Simulation summary

r2SCAN meta-GGA run on hexagonal Pb (P6₃/mmc) finished: ρ = 11.05 g/cc, energy relative to competing phases = 8 meV per atom, cohesive energy = 2.81 eV per atom, D(EF) = 0.52 per eV per atom; vs measured: Pb (fcc, Fm-3m): density = 11.4 g/cm³ (298 K), cohesive energy = 2.03 eV per atom
r²SCAN, static, by perturbation theory run on orthorhombic GaSbSeS₂ (Cmc2₁) finished: powder average of the second-order non-linear coefficient d at zero frequency = 36.78 pm/V, static SHG d_max (parallel polarizations) = 53.10 pm/V
HSE06 hybrid DFT run on Al4GeSiTe2 (I-42m) finished: theoretical smallest valence-to-conduction band separation at the same k-point = 1.81 eV
r2SCAN meta-GGA run on (110) monoclinic Nd₇Mn₉O₂₈ surface (Pm) (remark: may be polar) finished: specific surface energy = 1.06 J m-2